DFT results

1. cubic diamond (carbon): r²SCAN computed band gap 4.36 eV [measured: band gap = 5.5 eV (diamond, 300 K)]
2. HgCd2ZnSb4 (No. 4), temperature: 600, bands: hse06, carriers: holes, doping: 19: r²SCAN's bands fitted to HSE06's (with spin-orbit coupling) band gap of the bands used, in HSE06 with spin-orbit coupling 0.33 eV
3. CuSbTeSe (No. 186): r²SCAN with independent particles and HSE06's gap spread of the onset of absorption between polarisations 0.06 eV, electronic permittivity by independent particles 21.89, limiting solar efficiency of a film 30 nm thick 22.9 %, absorption coefficient at 589 nm 79.47 per μm
4. magnesium germanium phosphide (No. 115), temperature: 300: r²SCAN lattice thermal conductivity in its best direction at 300 K by the Boltzmann equation in r2SCAN 34.84 W/(m K), mean lattice thermal conductivity with one isotope of each element at 300 K by the Boltzmann equation in r2SCAN 32.81 W/(m K), share of the heat-carrying phonons' scattering that is by four-phonon collisions at 300 K by the Boltzmann equation in r2SCAN 7.5 %, free path beyond which half of the heat is carried at 300 K by the Boltzmann equation in r2SCAN 104.5 nm, lattice thermal conductivity along a at 300 K by the Boltzmann equation in r2SCAN 34.84 W/(m K), lattice thermal conductivity along b at 300 K by the Boltzmann equation in r2SCAN 34.84 W/(m K)
5. CsRbHfMoN4 (No. 198), temperature: 300: Boltzmann equation in PET-MAD, on a structure that the potential relaxed and DFT didn't share of the lattice thermal conductivity that is tunnelling between modes at 300 K by the Boltzmann equation in a learned potential 56.09 %, share of the heat-carrying phonons' scattering that is by four-phonon collisions at 300 K by the Boltzmann equation in a learned potential 20.9 %, free path beyond which half of the heat is carried at 300 K by the Boltzmann equation in a learned potential 3.3 nm, lattice thermal conductivity along a at 300 K by the Boltzmann equation in a learned potential 0.90 W/(m K), lattice thermal conductivity along b at 300 K by the Boltzmann equation in a learned potential 0.90 W/(m K), lattice thermal conductivity along c at 300 K by the Boltzmann equation in a learned potential 0.90 W/(m K)
6. BeNiO2 (No. 156): r²SCAN+U energy of formation -1.95 eV per atom
7. wolframite InTaO4 (P2/c): HSE06 computed least direct gap 5.53 eV, density 8.25 g/cm³, energy above competing phases -54 meV/atom
8. Zr3Sn (No. 221): r²SCAN+rVV10 density 7.38 g/cm³, energy above competing phases 27 meV/atom, cohesive energy 5.77 eV/atom, states at Fermi level 0.99 per eV per atom
9. LiZrNiIn (No. 216), temperature: 600, bands: hse06, carriers: holes, doping: 19: strained cells' levels (r²SCAN, without spin-orbit coupling) holes' deformation potential 1.6 eV
10. CoGa4Al (I4/mcm): r²SCAN bulk modulus 101 GPa
11. Mg5Bi2Sb8 (No. 98), temperature: 900, bands: hse06, carriers: electrons, doping: 19: strained cells' stresses (r²SCAN+rVV10) longitudinal modulus, as AMSET was given it 51 GPa
12. BiAsO3 (No. 4): r²SCAN+D4 volume 15.2 Å³ per atom